First-principles data

According to rVV10, a 2D sheet of monoclinic SnGeBi4S8 (C2/m) (2L) has a cleavage energy of 0.35 J/m2.
According to SCAN, Nb2AsP (Imm2) (remark: doubtful: it includes the strain energy of another functional's geometry) has a formation energy of -0.92 eV/atom.